Computed values

When a shorted capacitor of wurtzite Al0.67Sc0.33N (0001) between W(110) electrodes (8 cation planes thick, ordered alloy with zigzag chains of the rarer cation, bcc W strained to fit the film, abrupt single-domain model, polarized from bottom to top, with one N moved from the film's outermost layer into the electrode at the bottom interface, one per 83 Å², neutral cell) is calculated with r²SCAN+rVV10 (remark: not checked against measurements), the distance from the emptied site to the nearest W (after relaxation) is 2.20 Å, the distance from the emptied site to the nearest Sc (after relaxation) is 1.80 Å, the distance from the emptied site to the nearest N (after relaxation) is 2.68 Å, the distance from the emptied site to the nearest Al (after relaxation) is 1.71 Å and the distance from the moved N to the nearest W (after relaxation) is 2.00 Å.